We ran revPBE+D3(BJ) on a sheet of rhombohedral BiSbSeTe2 (R3m) (1-layer slab) (remark: doubtful) and found that its valence band maximum below the vacuum level is 5.12 eV. When a sheet of tetradymite (Bi2Te2S) (R-3m) (2 layers) is calculated with r²SCAN+D3(BJ), the valence band maximum below the vacuum level is 5.41 eV. When a (010) slab of orthorhombic InGaAlAs3 (Imm2) (d_slab = 10.4 Å) is calculated with HSE06@PBE, the valence band maximum below the vacuum level is 5.32 eV. When a sheet of BP (P63/mmc) (3 layers) is calculated with rev-vdW-DF2, the valence band maximum below the vacuum level is 5.32 eV. When a (010) slab of monoclinic ordered In0.75Ga0.25N (Cm) (d_slab = 8.7 Å) is calculated with HSE06, the valence band maximum below the vacuum level is 5.93 eV. We ran r2SCAN on a (010) slab of monoclinic Al2Se3 (Cc) (d_slab = 6.7 Å) and found that its valence band maximum below the vacuum level is 6.16 eV. We ran LDA on a (11-20) slab of rhombohedral ordered In0.4Ga0.2Al0.4As (R3m) (d_slab = 6.3 Å) and found that its valence band maximum below the vacuum level is 5.23 eV. We ran HSE06@PBE on the (110) surface of 3C-SiC (F-43m) (9.2 Å film, hydrogen-capped) and found that its valence band maximum below the vacuum level is 5.67 eV. We ran SCAN on a sheet of rhombohedral GeBi2Te4 (R-3m) (2-layer slab) and found that its valence band maximum below the vacuum level is 4.90 eV. We ran revPBE+D3(BJ) on a (111) slab of antifluorite Li2S (d_slab = 13.2 Å) and found that its valence band maximum below the vacuum level is 4.63 eV. When a (11-20) slab of trigonal SrGa2H2 (P-3m1) (d_slab = 4.4 Å) is calculated with WC, the valence band maximum below the vacuum level is 3.33 eV. We ran PBE+D4 on a (110) slab of alpha-CsCl (d_slab = 8.4 Å) and found that its valence band maximum below the vacuum level is 5.36 eV. When CsCl (Pm-3m) is measured, the ionisation energy is 7.71 eV (photoelectric threshold). We ran LDA on the (100) surface of CdZn4Se5 (I-4m2) (4.1 Å film) and found that its valence band maximum below the vacuum level is 5.89 eV. We ran SCAN on a (11-20) slab of rhombohedral ZrSiC2 (R3m) (d_slab = 9.9 Å) and found that its valence band maximum below the vacuum level is 3.68 eV. When a sheet of SnSe2 is calculated with HSE06, the valence band maximum below the vacuum level is 6.49 eV. We ran rSCAN on a sheet of BN and found that its valence band maximum below the vacuum level is 6.09 eV. We ran RPBE on a (11-20) slab of wurtzite AlSb (P63mc) (d_slab = 8.7 Å) and found that its valence band maximum below the vacuum level is 4.97 eV. As measured, AlSb (F-43m) has an ionisation energy of 5.2 eV. We ran optB86b-vdW on a (100) slab of tetragonal ordered ZnS0.8Te0.2 (I-4m2) (d_slab = 7.8 Å) and found that its valence band maximum below the vacuum level is 5.19 eV. When a sheet of monoclinic ordered BiSbSe0.5Te2.5 (Cm) (1-layer slab) is calculated with HSE06@PBE, the valence band maximum below the vacuum level is 5.29 eV. When the (11-20) surface of InBP2 (R3m) (3.7 Å film) is calculated with PBE, the valence band maximum below the vacuum level is 5.35 eV. When a (110) slab of cubic NaI (Fm-3m) (d_slab = 6.8 Å) is calculated with PBE+D3(BJ), the valence band maximum below the vacuum level is 5.40 eV. As measured, NaI (Fm-3m) has an ionisation energy of 7.3 eV (photoemission threshold). We ran PBE on a (100) film of SrCaTi2O6 (about 8 Å thick, with Se for the outermost O) and found that its valence band maximum below the vacuum level is 6.70 eV. We ran LDA on a (110) slab of chalcopyrite MgSnAs2 (d_slab = 4.3 Å) and found that its valence band maximum below the vacuum level is 5.57 eV. When a (0001) slab of α-Ga2O3 (R-3c) (d_slab = 6.7 Å) is calculated with rVV10, the valence band maximum below the vacuum level is 7.35 eV.